## yttrium gold silicide (Y3Au7Si4) (space group C2/m)
r2SCAN results
ε2 at 0.5 eV excluding the intraband (Drude) term: 41
ε2 at 0.75 eV excluding the intraband (Drude) term: 34
ε2 at 1 eV excluding the intraband (Drude) term: 24
ε2 at 1.25 eV excluding the intraband (Drude) term: 26
ε2 at 1.5 eV excluding the intraband (Drude) term: 26
ε2 at 2 eV excluding the intraband (Drude) term: 23

## LiRbTeCl6 (space group P312)
r²SCAN shifted to the HSE06 gap + spin-orbit coupling results
threshold energy for direct absorption of 1 per micrometer: 3.52 eV
theoretical offset of the absorption onset above the band gap: 0.01 eV
threshold energy for direct absorption of 10 per micrometer: 3.55 eV
α at 589 nm (direct transitions only): 0.00 per μm
photovoltaic efficiency limit of a 0.5 μm film from direct optical transitions: 1.2 %

## lanthanum gallium silicide (LaGaSi) (space group I4_1md)
r2SCAN results
volume: 22.4 Å3/atom

## ordered Ba0.2Sr0.8MoO3 (space group P4/mmm)
HSE06 results
largest absolute integrated magnetization in any Mo atomic sphere: 1.16 μB

## intermetallic Ga5Sn4 (space group I4/mmm)
r2SCAN results
mean Bader effective charge QB of Ga: -0.04 e
mean Bader effective charge QB of Sn: 0.05 e

## BaAsH (space group P21/m)
r²SCAN+rVV10 results
H 1s PDOS per atom integrated over occupied states: 1.0
centroid of the occupied H 1s PDOS (E_VBM = 0): -6.26 eV

## potassium lead fluoride (K2Pb3F8) (space group C2/m)
r2SCAN results
b-axis electron effective mass: 0.64 m_e
effective electron mass at 2° to the [10−1] direction: 0.73 m_e
electron effective mass at 24° from the normal to the ab plane: 0.90 m_e

## SrTl2SiO4 (space group Pmn2_1)
r²SCAN+rVV10 results
closest Si–O contact distance: 1.63 angstrom
closest Sr–O contact distance: 2.37 angstrom
closest Tl–O contact distance: 2.37 angstrom